Computed values

At the DFT (r2SCAN) level, one additional Br atom incorporated in an amorphous TaN matrix (in one cell, at the most stable site, with nearby atoms Ta 2.63, Ta 2.70, Ta 2.70, N 2.72, N 2.76, N 2.95, N 2.99, Ta 3.12 Å away, without zero-point energy) (remark: not checked against measurements; a site's energy may be too low, if the glass itself settled; a most stable site has a host atom moved to another place, and a lower one may have been missed; a learned potential made the glass) shows an incorporation energy per atom at the most stable site (Br2 gas reference) of -0.48 eV.